Simulation summary

At the r2SCAN meta-GGA level, Mg<sub>3</sub>Ta<sub>2</sub>Al<sub>18</sub> [Fd-3m, no. 227] shows a B<sub>0</sub> of 94 GPa.

According to r2SCAN meta-GGA, Y<sub>6</sub>AgGa<sub>2</sub> [Immm, no. 71] has a B<sub>0</sub> of 56 GPa.

At the r2SCAN meta-GGA level, Pd6GeSb [P4/mmm] shows a B<sub>0</sub> of 167 GPa.

According to r2SCAN meta-GGA, Li2PdSb [F-43m] has a B<sub>0</sub> of 73 GPa.